Computed values

[HSE06] α-quartz GeO2 (space group P3121), defect pair of substitutional aluminum on the germanium site and an oxygen vacancy (Al_Ge–V_O), energetically preferred configuration in each charge state (remark: it may have changed its form; not checked against measurements): strain-induced shift in formation energy under +2% in-plane biaxial strain on (001), q = +1, EF = E_VBM = 63 meV
[HSE06] 4H-SiC (space group P63mc), defect pair of substitutional fluorine on the carbon site and antisite silicon on the carbon sublattice (F_C–Si_C), energetically preferred configuration in each charge state (remark: it may have changed its form; not checked against measurements): change in defect formation energy at +2% biaxial strain in the (001) plane for charge state 0 = -794 meV
[HSE06] HfZrO4 (space group Pc), W on Hf's site next to a vacancy of O, an ordered alloy, in its lowest form at each charge (remark: the supercell may bias an open shell's anisotropy; it may have changed its form; not checked against measurements): strain-induced shift in formation energy under +2% in-plane biaxial strain on (001), q = +3, EF = E_VBM = -215 meV